DFT results

According to mBEEF, CsKLi2Se2 (P4mm) has a mean electron effective mass of 0.37 m_e.